{"formula": "potassium lithium iron fluoride (K₂LiFe₃F₁₂)", "sg": "C2/m", "xc": "DFT (r2SCAN)", "maximum local spin moment [μ_B]": 4.270}
{"formula": "LuScO3", "sg": "R3m", "xc": "MACE-MPA-0 (machine-learned potential)", "volume [Å^3/atom]": 13.3}